First-principles data

Calculations on the reaction O-H* + butanal → O-(butanal·H)* on amorphous SiO2 with 4.1 OH/nm² (cell footprint 1.45 nm²) with r2SCAN+rVV10 (remark: one patch of a glass that a learned potential made; the slab has a lower form) yield a length of the new H-O bond in the product of 0.97 Å and a length of the new C-O bond in the product of 1.50 Å.